DFT results

| crystal | case | theory | remark | Al-F bond length within the adsorbate [Å] |
|---|---|---|---|---|
| AlCl2F adsorbed on (110)-oriented, Al/Ir-terminated IrAl after prior adsorption of 11.7 F atoms per nm² | A = 1.02 nm² | rev-vdW-DF2 | the surface itself rearranges; an adsorbed state may be short-lived; the layer has a lower arrangement that the search missed; may include a further rebuilding of the surface | 1.83 |